Simulation summary

V3CrRu4 (Im-3m)
functional: DFT (LDA)
density of states N(E) averaged over approximately E_F ± 0.4 eV: 1.396 states/eV per atom
spin polarization near E_F: 20.94 %
maximum site-projected spin moment: 2.124 μB

(11-20)-oriented YScCS surface (R3m), 3.6 Å thin film
functional: DFT-HSE06
remark: doubtful: it includes the strain energy of another functional's geometry
surface energy per unit area: 1.26 J/m^2